First-principles data

Within r2SCAN+rVV10 with HSE06 band edges, the cubic ZnFe$_2$O$_4$(100)/tetragonal SnF$_4$(001) interface is found to have a valence band discontinuity ΔE$_v$ (positive if higher in the film) of 2.79 eV and a conduction band discontinuity ΔE$_c$ (positive if higher in the film) of 0.13 eV. Within r2SCAN+rVV10 with HSE06 band edges, Pnnm RuSb2(110) on F-43m GaP(110) is found to have a valence band discontinuity ΔE$_v$ (positive if higher in the film) of 0.30 eV and a conduction band discontinuity ΔE$_c$ (positive if higher in the film) of -1.39 eV. P212121 BaSiO3(001) on R-3m KYS2(10-14) was studied in r2SCAN+rVV10 with HSE06 band edges, where its valence band discontinuity ΔE$_v$ (positive if higher in the film) equals -2.04 eV and its conduction band discontinuity ΔE$_c$ (positive if higher in the film) equals 1.17 eV. Within r2SCAN+rVV10 with HSE06 band edges, the hexagonal CuI(11-20)/cubic LiCl(100) interface is found to have a valence band discontinuity ΔE$_v$ (positive if higher in the film) of 2.31 eV and a conduction band discontinuity ΔE$_c$ (positive if higher in the film) of -2.99 eV. Within r2SCAN+rVV10 with HSE06 band edges, the antifluorite Na$_2$Te(110)/K2NiF4-type Ba$_2$ZrS$_4$(001) interface is found to have a valence band discontinuity ΔE$_v$ (positive if higher in the film) of 0.42 eV and a conduction band discontinuity ΔE$_c$ (positive if higher in the film) of 1.77 eV. Within r2SCAN+rVV10 with HSE06 band edges, P-3m1 BaMg2Sb2(10-11) on P42/mnm TiO2(100) is found to have a valence band discontinuity ΔE$_v$ (positive if higher in the film) of 3.25 eV and a conduction band discontinuity ΔE$_c$ (positive if higher in the film) of 1.04 eV. Within r2SCAN+rVV10 with HSE06 band edges, Fm-3m Mg2Ge(111) on Cmcm AgCuS(001) is found to have a valence band discontinuity ΔE$_v$ (positive if higher in the film) of -0.11 eV and a conduction band discontinuity ΔE$_c$ (positive if higher in the film) of -0.82 eV. Within r2SCAN+rVV10 with HSE06 band edges, the B3 AlSb(110)/orthorhombic Pb$_3$O$_4$(100) interface is found to have a valence band discontinuity ΔE$_v$ (positive if higher in the film) of 1.23 eV and a conduction band discontinuity ΔE$_c$ (positive if higher in the film) of 1.04 eV.